Simulation summary

Crystal	Symmetry	Theory	Shear modulus [GPa]	Young's modulus [GPa]
KAg	R-3m	r2SCAN	3	9
Cu2HgSiTe3Se	Cm	r2SCAN+rVV10	24	63
Ti4CuAg	P4/mmm	r2SCAN	53	141
GdCoSi2	Cmcm	r2SCAN	68	173